Simulation summary

At the HSE06 level, CoNi3SiGe in P-6m2 shows a calculated band gap of 0.00 eV.
According to PBEsol+D3(BJ), Te2SbAsCl2 in Cm (at the lattice parameters of Te2BiAsCl2) has a calculated band gap of 0.62 eV.